Computed values

MACE-MPA-0 (machine-learned potential) predicts that Sc10FeRu (P-1, #2) has a formation energy of -0.12 eV/atom. r²SCAN predicts that CoIn4 (Im-3m, #229) has a formation energy of 0.00 eV/atom. PBEsol gives Cu3Pt3NiSn (Amm2, #38) a formation energy of -0.19 eV/atom. PBEsol predicts that Pb3SnS4 (Pmn21) has a formation energy of -0.52 eV/atom.